Simulation summary

According to HSE06, a Rb-for-Ba substitution in rhombohedral TaBiBa<sub>2</sub>O<sub>6</sub> in R-3 (1 in 6) (remark: doubtful) has a net spin moment of the cell of 1 μB. According to r2SCAN+rVV10, an As-for-S substitution (next to 3 Pb and 2 Sn) in orthorhombic SnPb<sub>3</sub>S<sub>4</sub> in Amm2 (1 in 12) has a net spin moment of the cell of 0.924 μB and a largest spin moment on one atom of 0.135 μB. According to PBEsol+U, a Mg-for-vanadium substitution in orthorhombic VNbO<sub>5</sub> in Pnma (1 in 4) (remark: doubtful: the moment doesn't fit the electron count, so bands are partly filled on this k-mesh) has a net spin moment of the cell of 1.369 μB and a largest spin moment on one atom of 0.916 μB. At the PBEsol level, a Zn-for-Al substitution in tetragonal AlCu<sub>2</sub>BS<sub>4</sub> in I-4 (1 in 4) (remark: doubtful: the moment doesn't fit the electron count, so bands are partly filled on this k-mesh) shows a net spin moment of the cell of 0.752 μB and a largest spin moment on one atom of 0.063 μB. At the HSE06 level, Co substituting for Pt (next to 4 Cu and 8 Pt) in Pt6CuSb in P4/mmm (1 in 24) (remark: doubtful) shows a net spin moment of the cell of 3.784 μB. At the r2SCAN+rVV10 level, a vanadium-for-Sn substitution in CdI2-type SnSe<sub>2</sub> (25% V) (remark: doubtful: the moment doesn't fit the electron count, so bands are partly filled on this k-mesh) shows a net spin moment of the cell of 1.554 μB and a largest spin moment on one atom of 1.621 μB. According to r²SCAN, a Hf-for-La substitution in tetragonal ZnLa<sub>2</sub>BaS<sub>5</sub> in I4/mcm (1 in 8) has a net spin moment of the cell of 1 μB and a largest spin moment on one atom of 0.338 μB. According to r²SCAN, a Zn-for-Li substitution in orthorhombic MnLi<sub>2</sub>Br<sub>4</sub> in Cmmm (1 in 8) (remark: doubtful) has a net spin moment of the cell of 19 μB. At the PBEsol level, an As-for-Se substitution in tetragonal CdMgSe<sub>2</sub> in P-4m2 (1 in 16) shows a net spin moment of the cell of 0.998 μB and a largest spin moment on one atom of 0.261 μB. According to rVV10, P substituting for S in MoSTe in Pnma (1 in 8) (remark: doubtful: the moment doesn't fit the electron count, so bands are partly filled on this k-mesh) has a net spin moment of the cell of 0.549 μB and a largest spin moment on one atom of 0.107 μB. According to PBEsol, a neutral native Al interstitial in orthorhombic Al<sub>2</sub>CaSe<sub>4</sub> in Cccm (28-atom cell) (remark: doubtful) has a net spin moment of the cell of 0.476 μB and a largest spin moment on one atom of 0.118 μB. At the PBEsol level, a Ta-for-Zn substitution in wurtzite ZnSe in P6<sub>3</sub>mc (12.5% Ta) shows a net spin moment of the cell of 2.907 μB and a largest spin moment on one atom of 1.353 μB. According to r²SCAN, a Ca-for-In substitution in orthorhombic InS in Pnnm (1 in 16) has a net spin moment of the cell of 1 μB and a largest spin moment on one atom of 0.164 μB. According to r²SCAN, a Zr-for-Bi substitution in cubic Bi<sub>4</sub>Si<sub>3</sub>O<sub>12</sub> in I-43d (1 in 8) has a net spin moment of the cell of 1 μB and a largest spin moment on one atom of 0.365 μB. According to optB88-vdW, a Ba-for-La substitution in orthorhombic La<sub>2</sub>Sr<sub>2</sub>O<sub>5</sub> in Cmce (1 in 8) (remark: doubtful: the moment doesn't fit the electron count, so bands are partly filled on this k-mesh) has a net spin moment of the cell of 0.662 μB and a largest spin moment on one atom of 0.086 μB. At the HISS level, a neutral Pd-on-Ni antisite in tetragonal NiPd<sub>3</sub> in P4/mmm (32-atom cell) (remark: doubtful: the run may have ended in a false, metastable or unconverged electronic or spin state) shows a net spin moment of the cell of 14.92 μB and a largest spin moment on one atom of 1.465 μB.